According to DFT-HSE06, Au_Se point defect in suspended monolayer 2H-MoSe2 has a thermodynamically stable charge state with the Fermi level at mid-gap of 0.00 e, a largest stable q (signed) of 1 e and a lowest accessible stable charge state q of -1 e.